We ran r2SCAN meta-GGA on Ba₈PdAu₂P in P2/m and found that its volume is 47.6 Å³ per atom.